Simulation summary

- Mg2PbSe4 in #121: LDA (remark: doubtful: the gap is so narrow that the bands may be inverted) mean electron mass 0.06 electron masses
- Ru2SiGe3 in P3m1: PBEsol+SOC (remark: doubtful: it includes the strain energy of another functional's geometry) energy of formation 0.1 eV per atom